Computed values

## RhPd6Au [P4/mmm]
r²SCAN results
principal EFG component V_zz at the Rh site: -1.49 ×10²¹ V/m²
EFG asymmetry (Rh): 0.00

## C₄H₂O₄Pb [P2₁/c]
r²SCAN+rVV10 results
elastic stiffness constant C11: 32.0 GPa
elastic stiffness constant C12: 11.3 GPa
elastic stiffness constant C13: 18.6 GPa
elastic stiffness constant C22: 40.9 GPa
elastic stiffness constant C23: 12.7 GPa
elastic stiffness constant C33: 38.4 GPa

## InNb₆Te₃Se₅ [P-6]
r²SCAN results
Re(ε) at 633 nm: 13
imaginary part of the dielectric function at 633 nm: 16

## BiMoO4Cl [C2/m]
r²SCAN results
volume per atom: 18.8 Å3/atom

## YbZn₂ intermetallic [Imma]
r²SCAN results
5d orbital population per Yb atom (occupied states): 2.6
centroid of the occupied Yb 5d PDOS (E_F = 0): -2.62 eV
4f orbital population per Yb atom (occupied states): 13.7
centroid of the occupied Yb 4f PDOS (E_F = 0): -0.37 eV
3d orbital population per Zn atom (occupied states): 9.9
centroid of the occupied Zn 3d PDOS (E_F = 0): -7.38 eV

## Mg₃NiRh₂In₃ intermetallic [P-62m]
r²SCAN results
remark: metallic, and in good metals electrons carry most of the heat
B/G: 2.58
v_l: 4.55 km/s
shear wave velocity: 2.30 km/s
average speed of sound: 2.58 km/s
Debye temperature θ_D: 296 K
minimum lattice thermal conductivity κ_min: 0.76 W/(m·K)

## Ba₂Pd₆AuBi intermetallic [R-3]
r²SCAN results
incompressibility: 83 GPa

## NaLi₂SbCl₈ [P-1]
r²SCAN+rVV10 results
5s orbital population per Sb atom (occupied states): 1.3
centroid of the occupied Sb 5s PDOS (E_VBM = 0): -10.71 eV
5p orbital population per Sb atom (occupied states): 2.2
3p orbital population per Cl atom (occupied states): 5.5
centroid of the occupied Cl 3p PDOS (E_VBM = 0): -1.82 eV